DFT results

We ran r²SCAN+rVV10 with HSE06 band edges on AgCl (100)/MnSe (100) and found that its valence band offset of AgCl with respect to MnSe is -1.63 eV and its conduction band offset of AgCl with respect to MnSe is -1.47 eV. When GaSb (110)/PbSe (110), fit 3 is calculated with r²SCAN+rVV10 with HSE06 band edges, the valence band offset of GaSb with respect to PbSe is 0.487 eV and the conduction band offset of GaSb with respect to PbSe is 0.791 eV. When a stack with Na oxide between amorphous SiO2 and amorphous HfO2 is calculated with r²SCAN (remark: a learned potential made the glass), the Δt (thickness added to the stack) is 1.55 Å and the excess energy per cation over the crystalline oxide is -1.29 eV. When 1L-ZrSe2 in contact with ZrN (100) is calculated with r²SCAN+rVV10, the unrelaxed work of separation W_sep is 1.69 J/m^2, the out-of-plane spacing between the 2D layer and the electrode is 2.78 Å, the WF of the contact is 2.20 eV and the vacuum-level shift ΔE_vac upon sheet adsorption is 2.76 eV. We ran r²SCAN+rVV10 on the MgWO4 (010)/SnO2 (100) interface, fit 2 and found that its separation work is 0.878 J/m^2, its smallest cross-interface atomic separation is 1.98 Å and its dipole potential step across the interface is -1.33 eV. We ran r²SCAN on rhombohedral LuScO3 (lutetium scandate) [R3c] and found that its average volume per atom is 12.5 A^3/atom. We ran r²SCAN+rVV10 on the Al (100)/BaZnF4 (010) interface and found that its smallest cross-interface atomic separation is 2.02 Å and its dipole potential step across the interface is 1.62 eV. When the Ru (0001)/La2SiO5 (100) interface is calculated with r²SCAN+rVV10, the vertical distance across the interface is 2.13 Å. When a Ru5Si3 (110)/MgI2 (0001) Schottky contact is calculated with r²SCAN+rVV10 with HSE06 band edges (remark: this method failed a lab check: a barrier's change between two metals on one substrate), the Schottky barrier to the conduction band is 0.992 eV and the Schottky barrier to the valence band is 3.15 eV. When an In0.3125Ga0.6875As0.125Sb0.875/In0.5Al0.5As0.25Sb0.75 heterostructure, pseudomorphic on GaSb(001) is calculated with HSE06+SOC, the conduction band offset of In0.5Al0.5As0.25Sb0.75 with respect to In0.3125Ga0.6875As0.125Sb0.875 is 0.393 eV, the valence band offset of In0.3125Ga0.6875As0.125Sb0.875 with respect to In0.5Al0.5As0.25Sb0.75 is 0.256 eV, the calculated band gap of In0.3125Ga0.6875As0.125Sb0.875 is 0.333 eV and the calculated band gap of In0.5Al0.5As0.25Sb0.75 is 0.983 eV. When an IrO2 (110)/KZnF3 (100) Schottky contact is calculated with r²SCAN+rVV10 with HSE06 band edges (remark: this method failed a lab check: a barrier's change between two metals on one substrate), the Schottky barrier to the conduction band is 3.10 eV and the Schottky barrier to the valence band is 3.28 eV. We ran r²SCAN+rVV10 on trigonal C1 N1 V4 [P-3m1] and found that its formation energy per atom is -0.84 eV/atom. We ran r²SCAN+rVV10 on the Li2S (110)/CdTe (110) interface and found that its separation work is 0.263 J/m^2, its smallest cross-interface atomic separation is 2.65 Å and its dipole potential step across the interface is -0.545 eV. We ran r²SCAN on cubic Er4 Ga6 Ir7 [Im-3m] and found that its formation energy per atom is -0.88 eV/atom. We ran r²SCAN+rVV10 on bilayer NbOsS4 (remark: this method failed a lab check: work of separation) and found that its interfacial work of separation is 0.369 J/m^2. We ran r²SCAN+rVV10 on the 4H SiC (10-10)/AlGaN2 (010) [wurtzite (10-10)] interface and found that its separation work is 2.58 J/m^2, its smallest cross-interface atomic separation is 1.59 Å and its dipole potential step across the interface is 0.701 eV.